Simulation summary

the reaction Rh(C2H4)(PF3)2* → Rh(PF3)2* + C2H4* on Rh(111) was studied in optB88-vdW//rev-vdW-DF2 (remark: this method puts whole depositions too far uphill), where its ΔE_rxn (species adsorbed separately) equals -0.03 eV.

the reaction H2O2 + [Si(OH)(BH3)(SiH3)2]⁻ = H2O + [Si(OH)(BH3)(SiH3)(OSiH3)]⁻ (aqueous, as written) (undissociated solutes at 1 mol L⁻¹ in pure water, no explicit solvent molecules) was studied in PBE0-D3(BJ)/SMD//B3LYP-D4 (remark: checked against only a few measurements), where its reaction Gibbs energy ΔrG at 25 °C equals -493.9 kJ mol⁻¹.

Within LAK + Boltzmann transport with a constant mean free path, SrPb intermetallic (Cmcm) (structure optimized with r2SCAN, axes chosen so that b > a > c) (remark: the same calculation in r2SCAN missed its lab check; a component's sign depends on the scattering that is assumed; so anisotropic that a polycrystal's value can lie far from the mean) is found to have a 295 K ordinary Hall coeff. (low field, B along a, − for electrons, + for holes) of -22.1 ×10⁻¹⁰ m³/C, a low-field Hall coefficient R0 for H ∥ b at T = 295 K of 1.58 ×10⁻¹⁰ m³/C, a low-field ordinary Hall coefficient RH at 295 K for B ∥ c of -8.00 ×10⁻¹⁰ m³/C and a low-field ordinary Hall constant at 295 K, averaged over field directions (positive if hole-like) of -9.50 ×10⁻¹⁰ m³/C.

SiHCl2* dissociation to SiHCl* + Cl* over Si-terminated HfSi(210) (lattice constants b < c < a) was studied in rev-vdW-DF2 (remark: not checked against measurements), where its ΔE_rxn (species adsorbed separately) equals -0.30 eV.

Within scalar-relativistic LDA, a two-atom system of uncharged N and Br in free space (lowest electronic state found, relative to the separated-atom limit) (remark: not checked against measurements) is found to have an interatomic potential at 0.9 Å of 64.45 eV, an interatomic potential at 1 Å of 35.95 eV, an interatomic potential at 1.1 Å of 18.78 eV, an interatomic potential at 1.2 Å of 8.628 eV, an interatomic potential at 1.3 Å of 2.727 eV and an interatomic potential at 1.4 Å of -0.614 eV.

the gas-phase reaction SiH3(NiPr2) + HF → SiH3F + HNiPr2 was studied in CCSD(T)//PBE0-D3(BJ) (remark: not checked against measurements; the barrier from the reactants' complex may be much higher), where its Δ‡H (one step, 298 K, from separated reactants) equals 14.2 kJ mol⁻¹.

gaseous SiH3(OSiMe3) (name: (trimethylsiloxy)silane) was studied in CCSD(T)//ωB97X-D3(BJ) (remark: not checked against measurements), where its vertical ionization energy equals 10.44 eV and its IE_ad equals 9.42 eV.

Within PBE0-D3(BJ)//ωB97X-D3(BJ), gaseous PtOBr⁺ (triplet, cation of: bromooxoplatinum) (remark: the singlet is spin-contaminated, so the true gap may differ much) is found to have an electronic energy of the singlet state with respect to the triplet state of 0.43 eV.

Within PBEsol ΔSCF on r²SCAN geometries, the P_O defect in alpha-quartz silica (P3221) (charge -1, atom: Si with 3 O at 1.64 to 1.66 Å and 1 P at 2.10 Å, 2.1 Å from the defect) (remark: such values missed their lab check; the frozen core may make Si's shifts 10 to 20% too large) is found to have a ΔEB(Si 2p) relative to the perfect crystal of -2.23 eV.

Within r²SCAN + dilute-defect thermodynamics, vanadium disilicide (P6222) (0.2 at.% V-rich) (remark: this method missed its lab check on diffusion in compounds) is found to have a total effective activation energy (vacancy formation plus migration) for diffusion perpendicular to the c axis by Si vacancies at 300 °C of 2.09 eV and an effective activation energy for Si interstitial-mediated diffusion in the basal plane at 300 °C (formation + migration) of 6.10 eV.

The Zn_La defect in hexagonal lanthanum oxide (most stable geometry for each charge state) was studied in HSE06 (remark: not checked against measurements), where its V_rel (q = -1, EF = VBM) equals -1.0 Å^3, its relaxation volume in charge state -1 with the Fermi level at the conduction band minimum equals -1.8 Å^3, its strain derivative of the defect formation energy, dE_f/dε, for biaxial tension in the (001) plane, q = -1, EF at the VBM equals 100 meV/% and its slope of defect formation energy vs. tensile strain, uniaxial stress along [100], charge -1, Fermi level at the valence band edge equals 17 meV/%.

The etch step *ReBr2 + *Br → ReBr3(g) (the Re is an adatom, and takes Br from the terrace) on Re(0001) with a terrace Br coverage of 3.8 nm⁻² (surface unit cell of 1.05 nm²) was studied in rev-vdW-DF2//r²SCAN+rVV10 (remark: not checked against measurements; other bonds change too), where its energy change of the surface reaction up to the adsorbed products, without desorption equals 0.85 eV.

Within r²SCAN + Kubo-Greenwood on PBEsol geometries, random substitution of nitrogen by hydrogen in tantalum nitride (Fm-3m) (c = 5.8/100 per lattice site, or 12% relative to N sites only, static ions, directional average) (remark: not checked against measurements; may be somewhat high, as the method gives the perfect crystal a resistivity too; the perfect host distorts too; part may come from the host's own distortion) is found to have a residual (zero-temperature) resistivity of 92.7 μΩ cm and a ρ_res/c (c = defect concentration) of 16 μΩ cm per % of sites.

the rutile modification of TiO2 ((110) film at +0.5% biaxial strain, space group Ima2, the ideal rutile cell's axes a ≤ b, single domain at 0 K and fixed strain) was studied in PBEsol (remark: the same calculation in r2SCAN+rVV10 missed its lab check; undoped rutile TiO2 comes out much too soft), where its lowest principal static dielectric constant equals 219, its second-largest eigenvalue of the total (electronic + ionic) dielectric tensor equals 288 and its static dielectric constant εs (largest principal component) equals 1120.

Within LAK on r²SCAN geometries, a Zn atom (bonded to 4 O; 3.04 Å from the defect) at an O vacancy holding one H (charge +1; as H on metal; the missing O was bonded to 2 In and 2 Zn; nearest metals In at 2.1 Å, Zn at 2.2 Å, Zn at 2.6 Å, In at 2.6 Å and Zn at 3.3 Å) in amorphous In-Zn oxide (In:Zn = 2:1) (remark: such values missed their lab check; a learned potential made the glass; the sign means little, as η is near 1) is found to have a nuclear quadrupole coupling constant C_Q of ⁶⁷Zn of 23.2 MHz.

Within transition-state theory on optB88-vdW//r²SCAN+rVV10, the reaction Si(nPr)Cl3 → SiC3H7Cl2* + Cl* (Si(nPr)Cl3 = trichloro(propyl)silane) on clean (111) facet of Cu (surface cell area 0.88 nm², p = 10 Pa) (remark: r2SCAN+rVV10 missed its lab check on sticking probabilities; with estimated vibrations) is found to have a log10(r_net / s⁻¹) per site at 150 °C, competing reactions neglected of -4.7, a log10(r_net / s⁻¹) per site at 250 °C, competing reactions neglected of -3.9, a log10(r_net / s⁻¹) per site at 350 °C, competing reactions neglected of -4.7 and a log10(r_net / s⁻¹) per site at 450 °C, competing reactions neglected of -5.8.